We ran PET-OMat-S (machine-learned potential) on Hg₃SSeTe [No. 156] and found that its lowest zone-centre optic mode frequency (negative when imaginary) is 16.15 cm⁻¹.
We ran Hartree-Fock on Zn$_3$V$_2$O$_8$ [P$\bar{1}$] (under 10 GPa) and found that its lowest zone-centre optic mode frequency (negative when imaginary) is 33.63 cm⁻¹.
We ran PET-OMat-S (machine-learned potential) on La$_2$NiGa$_3$ [Pmm2] and found that its lowest zone-centre optic mode frequency (negative when imaginary) is 62.84 cm⁻¹.
When AuInS$_2$ [P$\bar{4}$m2] is calculated with PET-OMAD-S (machine-learned potential), the lowest zone-centre optic mode frequency (negative when imaginary) is -34.98 cm⁻¹.
When Sr$_2$Mn$_3$As$_2$O$_2$ [I$\bar{4}$m2] is calculated with PBEsol, the lowest zone-centre optic mode frequency (negative when imaginary) is 89.44 cm⁻¹.
When La$_2$Co$_2$AlSi [P4mm] is calculated with HSE06, the lowest zone-centre optic mode frequency (negative when imaginary) is 97.96 cm⁻¹.
When Cd$_3$SnSe$_4$ [I$\bar{4}$2m] is calculated with r²SCAN, the lowest zone-centre optic mode frequency (negative when imaginary) is 32.42 cm⁻¹, the orientationally averaged electronic relative permittivity ε$_r$,∞ is 7.204 and the long-wavelength index of refraction (isotropic average) is 2.684.
We ran PET-OMat-S (machine-learned potential) on Nb2MoZn [P4/mmm] (-2.25% uniaxial strain along [110]) and found that its lowest zone-centre optic mode frequency (negative when imaginary) is 118.0 cm⁻¹.
We ran HSE06 on Pt$_3$Ag [Cmmm] and found that its lowest zone-centre optic mode frequency (negative when imaginary) is 86.98 cm⁻¹.
We ran HSE06 on ZrCuGeSi [P4/nmm] and found that its lowest zone-centre optic mode frequency (negative when imaginary) is 101.8 cm⁻¹.
We ran PBEsol on K$_2$Na$_2$TiTe$_4$ [C222] (biaxially strained by -1% in the (100) plane) and found that its lowest zone-centre optic mode frequency (negative when imaginary) is -26.87 cm⁻¹.
When ordered Ga$_{0.5}$Al$_{1.5}$NP [P3m1] (biaxially strained by +1.5% in the (0001) plane) is calculated with vdW-DF2, the lowest zone-centre optic mode frequency (negative when imaginary) is 90.57 cm⁻¹.
We ran HSE06+D3 on ordered In$_{0.5}$Ga$_{0.5}$Se$_{0.5}$Te$_{0.5}$ [P3m1] (biaxially strained by -1% in the (0001) plane) and found that its lowest zone-centre optic mode frequency (negative when imaginary) is 10.23 cm⁻¹.
When RuPSe [P2$_1$/c] (under 3 GPa) is calculated with PBEsol, the lowest zone-centre optic mode frequency (negative when imaginary) is 134.4 cm⁻¹.
When Ti$_3$Pd$_5$ [P4/mmm] (biaxially strained by +3% in the (001) plane, cell otherwise fixed) is calculated with MACE-MPA-0 (machine-learned potential), the lowest zone-centre optic mode frequency (negative when imaginary) is 53.09 cm⁻¹.
We ran r²SCAN on RbLiGa2S4 [I-4] (+3% biaxial strain in the (100) plane) and found that its lowest zone-centre optic mode frequency (negative when imaginary) is -57.47 cm⁻¹.